Calculated properties

In-Zn-O in the amorphous phase (In:Zn at. ratio 1:5), O atom (neighbours Zn at 1.93 Å (which has 3 O), Zn at 1.94 Å (4 O), Zn at 2.01 Å (4 O), Zn at 2.13 Å (4 O); 1.95 Å from the defect) at an O vacancy (charge +2; the missing O was bonded to 4 Zn; nearest metals Zn at 2.1 Å, Zn at 2.4 Å, Zn at 2.5 Å, Zn at 3.1 Å and Zn at 3.2 Å), 1 eV smearing, energy calibration from the experimental ZnO peak position
functional: LAK with a full core hole on r2SCAN geometries
remark: such values missed their lab check; a learned potential made the glass; includes a lasting rearrangement of the glass
rising-edge energy at 0.25 Mb in the O K-edge absorption spectrum: 531.97 eV
E_centroid (O K-edge XAS, 528–548 eV): 538.55 eV
energy of the 1st of 2 peaks in the oxygen K-edge X-ray absorption spectrum: 533.6 eV
O K-edge NEXAFS peak energy (2nd peak out of 2): 544.5 eV

Ga-Zn-O in the amorphous phase (Ga:Zn at. ratio 1:2), O atom (neighbours Ga at 1.88 Å (which has 5 O), Zn at 1.97 Å (4 O), Zn at 1.98 Å (3 O), Zn at 1.98 Å (3 O); 2.61 Å from the defect) at an O vacancy (charge 0; the missing O was bonded to 1 Ga and 2 Zn; nearest metals Ga at 1.5 Å, Zn at 1.5 Å, Zn at 2.1 Å, Ga at 3.2 Å and Zn at 3.4 Å), 1 eV smearing, energy calibration from the experimental ZnO peak position
functional: r2SCAN with a full core hole
remark: such values missed their lab check; a learned potential made the glass
rising-edge energy at 0.25 Mb in the O K-edge absorption spectrum: 532.03 eV
E_centroid (O K-edge XAS, 528–548 eV): 538.81 eV
photon energy at the only peak of the oxygen K-edge X-ray absorption spectrum: 537.2 eV